First-principles data

[r2SCAN+rVV10] C₁₆H₁₈O₂ (space group P2₁/c): electrons per atom (filled shells, C 2p) = 2.9, band centre from the valence band top (filled shells, C 2p) = -4.91 eV, electrons per atom (filled shells, H 1s) = 0.7, band centre from the valence band top (filled shells, H 1s) = -5.50 eV, electrons per atom (filled shells, O 2p) = 4.2, band centre from the valence band top (filled shells, O 2p) = -4.66 eV
[r²SCAN] Cu₉Ag (space group Cmmm): states at the Fermi level per eV per atom of its element (Cu 3d) = 0.092, states at the Fermi level per eV per atom of its element (Ag 4d) = 0.056
[r2SCAN+U] AgMn₂PaO₆ (space group R3): field gradient Vzz (Ag) = 5.58 ×10²¹ V/m², field gradient's asymmetry (Ag) = 0.00
[r²SCAN] LaZn₃P₃ (space group Pnma): energy of formation = -0.76 eV/atom
[r²SCAN] Hf2Nb3P2 (space group C2/m): resistivity times mean free path along worst axis = 20.5 ×10⁻¹⁶ Ω m²
[r2SCAN+U] Ni₅GeO₄(BO₃)₂ (space group Pmc2₁): calculated least direct gap = 0.84 eV
[r2SCAN shifted to the HSE06 gap] RbLa₂C₆O₆N₆Cl (space group P6₃/m): refractive index at long wavelengths = 1.83, electronic permittivity = 3.35, refractive index at 589 nm = 1.86, birefringence at long wavelengths = 0.249, birefringence at 589 nm = 0.269, Abbe number = 37
[r²SCAN] Ta₂TeSe₂ (space group P2₁/m): interband ε2 (0.5 eV) = 34, interband ε2 (0.75 eV) = 19, interband ε2 (1 eV) = 11, interband ε2 (1.25 eV) = 9.9, interband ε2 (1.5 eV) = 8.2, interband ε2 (2 eV) = 7.3